Simulation summary

| compound | symmetry | case | theory | remark | result |
|---|---|---|---|---|---|
| triclinic Al2(C8H22N2)(PO4)2F2 | P-1 | - | the Bethe-Salpeter equation for an X-ray absorption spectrum (on r2SCAN's bands) | at one of O's 4 sites | X-ray absorption cross section at the first maximum of the oxygen K edge from the Bethe–Salpeter equation 3.18 Mb |
| spinel nickel germanate | - | (311) facet | r2SCAN+U+rVV10 | - | surface energy 2.09 J m-2 |
| tetragonal MoRu8 | I4/mmm | - | r²SCAN | - | r2SCAN square-wire resistivity ρ (w = 8 nm, T = 300 K, any SOC correction included) 31.2 uOhm cm; electron Drude lifetime τD at T = 300 K from r2SCAN, with spin–orbit correction if any 4.0 fs; phonon contribution to the resistivity at 77 K from Ziman's formula with the r2SCAN functional and any spin-orbit coupling (SOC) correction 3.88 uOhm cm; plasma frequency (r2SCAN, with any SOC correction) 6.92 eV; phonon-limited TCR at 300 K (r2SCAN, including any SOC correction) 0.361 % per K; maximum-to-minimum directional resistivity ratio from r2SCAN with any spin-orbit coupling correction 1.08 |
| InAlSb2 | I-42d | - | perturbation theory (r2SCAN) | - | high-frequency dielectric constant ε∞ used in the AMSET calculation 12.2 |